Simulation summary

PBEsol+SOC run on monoclinic lithium manganese iodide (LiMnI₄) (P2/m, no. 10) finished: magnetic moment per atom = 0.68 μ_B/atom
r2SCAN+D3(BJ) run on C2H4Sb4 (Cc), at 1.5 GPa (remark: without LO-TO splitting) finished: maximum zone-center phonon frequency (no LO-TO splitting) = 3039 1/cm